DFT results

compound  symmetry  system  theory  remark  specific surface energy [J m-2]
BiCa2Na3O6(001)  Fddd, orthorhombic  film 5.0 angstroms in thickness  r2SCAN  -  1.10
Hg3MgS3Se(11-20)  R3m, rhombohedral  film 4.2 angstroms in thickness  r2SCAN+rVV10  doubtful: it includes the strain energy of another functional's geometry  0.35
In2Ag3Au4(001)  C2/m, monoclinic  film 8.4 angstroms in thickness  PBEsol+D3  doubtful: it includes the strain energy of another functional's geometry  1.69
Cu3Ca2Ge(10-10)  P63/mmc, hexagonal  film 9.2 angstroms in thickness  PBEsol  -  0.92